Calculated properties

GGA-PBEsol run on Ga6Al2AsSb7 (P3m1), neutral Ga vacancy (site 2 of 6), 48-atom cell, from the pure elements finished: formation energy = 2.01 eV
GGA-PBEsol run on F3Na2O4SV (P-1), neutral Na vacancy (Vac_Na) (next to 2 F and 5 O), 44-atom cell, from the pure elements finished: formation energy = 2.67 eV
r2SCAN+rVV10 run on NiAuCu2Zn4 (R-3m), neutral Au vacancy, 32-atom cell, from the pure elements finished: formation energy = 0.75 eV
HSE06 run on AuGe2In3Sr3 (P31m), neutral Ge vacancy (V_Ge), 27-atom cell, from the pure elements (remark: doubtful: it includes the strain energy of another functional's geometry) finished: formation energy = 1.01 eV
OFR2 run on CuNi2PdSc4 (R-3m), neutral Pd vacancy (V_Pd), 32-atom cell, from the pure elements (remark: doubtful: it includes the strain energy of another functional's geometry) finished: formation energy = 2.22 eV
r²SCAN run on AuBi2K5 (R-3m), neutral Au-on-Bi antisite defect (Au_Bi), 32-atom cell, from the pure elements finished: formation energy = 1.98 eV
AM05 run on InAs (P42/mnm), neutral H interstitial, 32-atom cell, In-rich (remark: doubtful: it includes the strain energy of another functional's geometry) finished: formation energy = 1.00 eV
r²SCAN run on NiTa (P4/mmm), neutral Ta vacancy (V_Ta), 32-atom cell, Ni-rich finished: formation energy = 1.72 eV
HSE06 run on InGa5AlSb7 (Cm), neutral Sb vacancy (site 7 of 7), 28-atom cell, from the pure elements (remark: doubtful: it includes the strain energy of another functional's geometry) finished: formation energy = 3.35 eV
r2SCAN+D3(BJ) run on Si5C7 (Pmm2), neutral Si-on-C antisite (site 6 of 7), 48-atom cell, Si-rich finished: formation energy = 1.64 eV
r²SCAN run on Sc5ZrSb6 (C2/m), neutral Sc vacancy (site 2 of 3), 48-atom cell, from the pure elements finished: formation energy = 2.99 eV
GGA-PBEsol run on As3MoPTa3 (Cm), neutral Ta vacancy (V_Ta) (site 3 of 3), 24-atom cell, from the pure elements finished: formation energy = 2.47 eV
PET-MAD-S 1.6 (machine-learned potential) run on IrSn4 (C2/m), neutral Sn vacancy (V_Sn), 30-atom cell, Ir-rich finished: formation energy = 0.57 eV
LDA run on AuBa2IO2 (R-3m), neutral Au vacancy (V_Au), 24-atom cell, from the pure elements (remark: doubtful: it includes the strain energy of another functional's geometry) finished: formation energy = 1.98 eV
rVV10 run on Al2CuNiRu2 (P4mm), neutral Ni-on-Cu antisite defect (Ni_Cu), 24-atom cell, from the pure elements (remark: doubtful: it includes the strain energy of another functional's geometry) finished: formation energy = -0.18 eV
WC run on In3Al3P2Sb4 (P1), neutral Sb vacancy (site 3 of 4), 24-atom cell, from the pure elements (remark: doubtful: it includes the strain energy of another functional's geometry) finished: formation energy = 1.81 eV